{"compound": "SiSeO", "space_group": "I2_12_12_1", "method": "DFT-PBEsol", "remark": "doubtful: the cell and its end members may not have kept one structure", "E_mix (ref. SiO2 and SiSe2, both I-42d) [meV atom⁻¹]": 144.9}